Calculated properties

When Cr2PbKF9 (space group Pnma) is calculated with r2SCAN+U, the field gradient Vzz (K) is -1.88 ×10²¹ V/m², the field gradient's asymmetry (K) is 0.65, the quadrupole coupling size (K) is 2.74 MHz, the highest NQR line (K) is 1.46 MHz, the field gradient Vzz (Pb) is -10.6 ×10²¹ V/m² and the field gradient's asymmetry (Pb) is 0.85.
We ran r2SCAN+rVV10 on TmEr2Na3Te6 (space group C2/m) and found that its electron effective mass is 0.45 electron masses.